Simulation summary

interstitial H near the interface of SiO2 on relaxed Si0.25Ge0.75(001), 5.7 Å into the amorphous SiO2 from interface 2, bonded to 1 O at charge +1, bonded to 1 Si at charge -1 by HSE06 (remark: one site in one model; one charge is only metastable; its depth differs with its charge; this method missed its lab check) -> transition level above valence band of Si0.25Ge0.75 (0/-1) -0.48 eV, transition level below conduction band of Si0.25Ge0.75 (0/-1) 1.31 eV, transition level above valence band of amorphous SiO2 (0/-1) 3.91 eV, transition level below conduction band of amorphous SiO2 (0/-1) 3.56 eV